DFT results

compound & symmetry & method & calculated least direct gap [eV] \\
\hline
Cd$_3$Fe(SO$_4$)$_4$ & Pm & PBEsol & 0.31 \\